{"formula": "Rh5NiMg6", "sg": "Immm", "xc": "r2SCAN", "incompressibility [GPa]": 123}
{"formula": "Cu3SbF12", "sg": "Im-3m", "xc": "r2SCAN", "minimum antimony–fluorine bond distance d_min [Å]": 1.88, "minimum copper–fluorine bond distance d_min [Å]": 1.94}
{"formula": "Ca2CrF6", "sg": "P21/c", "xc": "r2SCAN+U shifted to the HSE06 gap", "n(0)": 1.41, "electronic part of the relative permittivity (εel)": 2.00, "n(589 nm)": 1.42, "Δn(λ → ∞)": 0.017, "birefringence Δn at 589 nm": 0.017, "νd": 78}
{"formula": "NiHf2N", "sg": "Cmcm", "xc": "r2SCAN", "magnitude of the N quadrupole coupling constant [MHz]": 0.651, "frequency of the uppermost N NQR line [MHz]": 0.597}
{"formula": "MoRb2Br2F4", "sg": "I4/mmm", "xc": "r2SCAN+U+rVV10", "me* [m₀]": 49.00}
{"formula": "VCaNaO4", "sg": "Cmcm", "xc": "r2SCAN shifted to the HSE06 gap", "refractive index na at 589 nm": 1.84, "RI at 589 nm (along b)": 1.91, "refractive index for 589 nm light polarised parallel to the c-axis": 1.90}
{"formula": "Ta2Zr", "sg": "Fd-3m", "xc": "r2SCAN", "400–700 nm absorption cross section per volume of a sphere in water in the small-particle limit [μm²/μm³]": 9.5, "700–1350 nm absorption cross section per volume of a sphere in water in the small-particle limit [μm²/μm³]": 4.9}
{"formula": "Zn2Cu2La3Si4", "sg": "Immm", "xc": "r2SCAN", "E_form [eV/atom]": -0.65}